DFT results

formula & system & functional & remark & energy of reaction per attached molecule starting from the unfunctionalised substrate and the gas (negative if downhill) [eV] \\
\hline
pristine (0001) face of the α polymorph of Al$_2$O$_3$ & ordered monolayer of the phosphonic acid C11H23O3P (R-PO(OH)2 → RPO3H* + H*, R = undec-10-enyl, H* on a surface anion), surface density 3.41 molecules per nm², 2 in each cell & optB88-vdW on rev-vdW-DF2 geometries & not checked against measurements; protons moved, so the layer isn't quite the equation's product; includes a rearrangement of the surface & -4.83 \\
adsorbate-free Cu(100) surface & ordered monolayer of the alkyne C6H10 (R-C≡CH → RCC* + ½ H2, R = butyl), surface density 4.51 molecules per nm², 2 in each cell & optB88-vdW on rev-vdW-DF2 geometries & not checked against measurements & -1.34 \\